Calculated properties

Ca(110) (Fm-3m) on top of CaNb₂O₄(100) (Pbcm)
functional: r2SCAN+rVV10
remark: this method failed a lab check: work of separation
interface separation energy: 1.31 J/m^2

RbYS₂(10-14) (R-3m) on top of LiZnP(110) (F-43m)
functional: r2SCAN+rVV10
interface separation energy: 0.748 J/m^2
shortest interatomic distance across the interface: 2.37 Å
interface dipole: -0.919 eV

TiC(100) (Fm-3m) deposited on Ba₃In₂O₆(001) (I4/mmm)
functional: r2SCAN+rVV10 with HSE06 band edges
remark: this method failed a lab check: a barrier's change between two metals on one substrate
Schottky barrier Φ_n: -0.394 eV
Schottky barrier Φ_p: 2.51 eV

TaN(10-10) (P-62m) deposited on Ba₅Nb₄O₁₅(0001) (P-3m1)
functional: r2SCAN+rVV10 with HSE06 band edges
remark: this method failed a lab check: a barrier's change between two metals on one substrate
Schottky barrier Φ_n: 0.234 eV
Schottky barrier Φ_p: 3.87 eV

KI(100) (Fm-3m)/Si(100) (Fd-3m) heterostructure
functional: r2SCAN+rVV10 with HSE06 band edges
valence band step from Si to KI: -1.63 eV
conduction band step from Si to KI: 1.96 eV

HfSe₃/MoTeS van der Waals heterostructure
functional: r2SCAN+rVV10 with HSE06 band edges
remark: this method failed a lab check: barrier for holes
valence band step from HfSe₃ to MoTeS: -0.529 eV

Bi₂MgO₆(110) (P4₂/mnm)/SrTiO₃(110) (Pm-3m) heterostructure
functional: r2SCAN+rVV10 with HSE06 band edges
valence band step from SrTiO₃ to Bi₂MgO₆: -0.488 eV
conduction band step from SrTiO₃ to Bi₂MgO₆: -2.75 eV

MoTe₂(001) (P2₁/m) on top of Cu(100) (Fm-3m), coincidence cell 2
functional: r2SCAN+rVV10
interface separation energy: 1.13 J/m^2
shortest interatomic distance across the interface: 2.52 Å
contact potential difference Φ(MoTe₂) − Φ(Cu): 0.0552 eV

InGaP₂(100) (P-4m2) [zincblende (110)] on top of SnO₂(100) (P4₂/mnm)
functional: r2SCAN+rVV10
interface separation energy: 1.00 J/m^2
shortest interatomic distance across the interface: 1.68 Å
interface dipole: -0.481 eV

Pnma Ni2Ge(001) on Fm-3m TaN(100)
functional: r2SCAN+rVV10
interface separation energy: 3.08 J/m^2
shortest interatomic distance across the interface: 1.93 Å
contact potential difference Φ(Ni₂Ge) − Φ(TaN): 1.76 eV

LiGa(100) (Fd-3m) on top of Au(100) (Fm-3m), coincidence cell 3
functional: r2SCAN+rVV10
interface separation energy: 2.27 J/m^2
shortest interatomic distance across the interface: 2.47 Å
contact potential difference Φ(LiGa) − Φ(Au): -1.36 eV

Fe₃Al(111) (Fm-3m) deposited on Ge₄As₂Te₇(0001) (R-3m)
functional: r2SCAN+rVV10 with HSE06 band edges
remark: this method failed a lab check: a barrier's change between two metals on one substrate
Schottky barrier Φ_p: 0.0799 eV

NbAs(101) (I4₁md) on top of LaYO₃(001) (Pnma)
functional: r2SCAN+rVV10
shortest interatomic distance across the interface: 2.00 Å
interface dipole: 1.88 eV

I41/a BaWO4(101) on P21/c Bi2O3(010)
functional: r2SCAN+rVV10 with HSE06 band edges
valence band step from Bi₂O₃ to BaWO₄: -1.60 eV
conduction band step from Bi₂O₃ to BaWO₄: 1.56 eV

WO₃(001) (P4/nmm) on top of GeAsSe(001) (Pnna)
functional: r2SCAN+rVV10
interface separation energy: 0.225 J/m^2
shortest interatomic distance across the interface: 2.99 Å
interface dipole: 0.656 eV

CdPSe₃/WTeSe van der Waals heterostructure
functional: r2SCAN+rVV10 with HSE06 band edges
conduction band step from WTeSe to CdPSe₃: 0.0331 eV

Fm-3m MgO(100) on R3c Ag3AsS3(11-20)
functional: r2SCAN+rVV10
interface separation energy: 0.564 J/m^2
shortest interatomic distance across the interface: 2.30 Å
interface dipole: -1.19 eV

1L InSe/ZrTe₂ interface
functional: r2SCAN+rVV10
energy per unit area to separate the interface into unrelaxed slabs: 0.279 J/m^2
height of the monolayer above the substrate surface: 3.22 Å
contact work function: 5.05 eV
vacuum level shift on adding the 2D layer: -0.0161 eV

Bi on InAlP2(110)
functional: DFT (r2SCAN)
interface energy per unit area: 0.621 J/m^2

WSe₂(0001) (P6₃/mmc) on top of K₂SiF₆(111) (Fm-3m)
functional: r2SCAN+rVV10
interface separation energy: 0.242 J/m^2
shortest interatomic distance across the interface: 3.34 Å
interface dipole: 0.247 eV

CaZnF₄(001) (I4₁/a)/KBr(100) (Fm-3m) heterostructure
functional: r2SCAN+rVV10 with HSE06 band edges
valence band step from KBr to CaZnF₄: -2.75 eV
conduction band step from KBr to CaZnF₄: -0.440 eV

LaMoN₃ (No. 15)
functional: r2SCAN+rVV10
W_ad on Cu(001) (r²SCAN+rVV10): 1.16 J/m^2

P63/mcm Ti5Si3(0001) on P-3m1 Ge2Sb2Te5(0001)
functional: r2SCAN+rVV10 with HSE06 band edges
remark: this method failed a lab check: a barrier's change between two metals on one substrate
Schottky barrier Φ_n: 0.0367 eV
Schottky barrier Φ_p: 0.296 eV

HfS₂(0001) (P-3m1) on top of CaAgAs(0001) (P-62m)
functional: r2SCAN+rVV10
interface separation energy: 0.743 J/m^2
shortest interatomic distance across the interface: 2.79 Å
interface dipole: 2.67 eV

β-Al₀.₂₅In₀.₂₅Ga₁.₅O₃/β-AlIn₀.₂₅Ga₀.₇₅O₃ heterojunction on a (010) β-Ga₂O₃ substrate
functional: a dielectric-dependent hybrid + spin-orbit coupling
conduction band step from β-Al₀.₂₅In₀.₂₅Ga₁.₅O₃ to β-AlIn₀.₂₅Ga₀.₇₅O₃: 0.622 eV
calculated bandgap of β-Al₀.₂₅In₀.₂₅Ga₁.₅O₃: 5.02 eV
calculated bandgap of β-AlIn₀.₂₅Ga₀.₇₅O₃: 5.73 eV

Pt₃Sn(111)/CaF₂(111) (fluorite type) stack
functional: r2SCAN+rVV10
remark: this method failed a lab check: a work of adhesion's change between two substrates
work of interfacial separation per unit area: 0.430 J/m^2
min(W_sep, 2γ_metal): 0.433 J/m^2
contact angle θ: 138 degrees

Co₂FeAl(100) (Fm-3m) on top of BaNb₄O₆(001) (P4/mmm)
functional: r2SCAN+rVV10
interface separation energy: 3.26 J/m^2
shortest interatomic distance across the interface: 1.94 Å
contact potential difference Φ(Co₂FeAl) − Φ(BaNb₄O₆): 1.08 eV

In(101) (I4/mmm) on top of Ta₃AlC₂(0001) (P6₃/mmc)
functional: r2SCAN+rVV10
interface separation energy: 3.35 J/m^2
shortest interatomic distance across the interface: 2.94 Å
contact potential difference Φ(In) − Φ(Ta₃AlC₂): -1.12 eV

HfSiS(001) (P4/nmm) on top of Cs₂TeCl₆(100) (Fm-3m), coincidence cell 3
functional: r2SCAN+rVV10
shortest interatomic distance across the interface: 3.02 Å
interface dipole: 1.53 eV

P213 PdGa(100) on P42/mcm AgTaF6(001)
functional: r2SCAN+rVV10 with HSE06 band edges
remark: this method failed a lab check: a barrier's change between two metals on one substrate
Schottky barrier Φ_n: 1.95 eV
Schottky barrier Φ_p: 3.25 eV

K₂SnCl₆(100) (Fm-3m) on top of SrTe(100) (Fm-3m)
functional: r2SCAN+rVV10
interface separation energy: 0.251 J/m^2
shortest interatomic distance across the interface: 3.14 Å
interface dipole: -1.34 eV

AlF₃(0001) (R-3c)/Rb₂O(111) (Fm-3m) heterostructure
functional: r2SCAN+rVV10 with HSE06 band edges
valence band step from Rb₂O to AlF₃: -6.93 eV
conduction band step from Rb₂O to AlF₃: 1.07 eV